Simulation summary

When L21 VNi2Al is calculated with r2SCAN+SOC, the computed energy band gap is 0.00 eV. Experimentally, VNi2Al (Fm-3m) has a band gap of 0 eV (Heusler, a metal, no gap).
We ran TPSS on Ti3W3Ge2Si (P-62m) and found that its computed energy band gap is 0.00 eV.
We ran HSEsol on Ag2Sn3 (P-3m1) and found that its computed energy band gap is 0.00 eV.
We ran GW (G0W0@HSE06) on B3 AlAs and found that its computed energy band gap is 2.34 eV. In experiments on it, the band gap is 2.16 eV (cubic, indirect).